DFT results

LaMgIr2Ga2 [P-3m1]
functional: r2SCAN
reflectance dip wavelength: 600 nm
R_min at the reflectivity dip: 55 %

Tl6RuF12 [P-1]
functional: r2SCAN
electric field gradient Vzz at Ru: 17.6 ×10²¹ V/m²
asymmetry parameter η of the Ru EFG tensor: 0.38
unsigned quadrupole coupling constant (QCC) of Ru: 195 MHz
max. NQR freq. (Ru): 57.1 MHz

Hf₂TiPd₄Sb₄ [No. 6]
functional: HSE06
theoretical band gap: 0.0 eV

V₅RhGa₂ [No. 115]
functional: r2SCAN
ΔHf: -0.4 eV per atom